Calculated properties

Fe4AlGe (space group C2/m) | DFT (r2SCAN) | bulk modulus: 152 GPa
monoclinic Zn₃SeS₂ (space group Cc, No. 9) | DFT (r2SCAN) | bulk modulus: 74 GPa